When Mg on Al's site next to Zn on Al's site in α-Al2O3 (space group R-3c) (in its lowest form at each charge) is calculated with DD-r²SCAN (remark: the supercell may bias an open shell's anisotropy; not checked against measurements), the minimum principal component of the elastic dipole tensor, charge state +1, Fermi level at the valence band maximum (positive for expansion) is 16.3 eV, the elastic dipole tensor, middle principal component, q = +1, EF at VBM, positive if the defect expands the lattice is 20.6 eV and the maximum eigenvalue of the elastic dipole tensor Pij for q = +1 and EF = E_VBM (positive = expansive) is 24.4 eV. We ran r²SCAN on a pair made of an Al substitutional on Si and a Si-on-C antisite defect in 4H-SiC (space group P63mc) (most stable geometry for each charge state) (remark: not checked against measurements) and found that its algebraically smallest eigenvalue of Pij, the elastic dipole tensor, in the 0 charge state (positive if the crystal expands) is 13.6 eV, its intermediate eigenvalue of the elastic dipole tensor in charge state 0 (positive for lattice expansion) is 29.9 eV and its highest principal component of the elastic dipole tensor, P_max (charge state 0, positive for expansion of the host) is 29.9 eV. When a pair made of a S substitutional on N and a H interstitial defect in wurtzite GaN (most stable geometry for each charge state) is calculated with HSE06 (remark: the pair may not be bound; not checked against measurements), the minimum principal component of the elastic dipole tensor, charge state +2, Fermi level at the valence band maximum (positive for expansion) is 18.5 eV, the elastic dipole tensor, middle principal component, q = +2, EF at VBM, positive if the defect expands the lattice is 21.7 eV and the maximum eigenvalue of the elastic dipole tensor Pij for q = +2 and EF = E_VBM (positive = expansive) is 24.8 eV.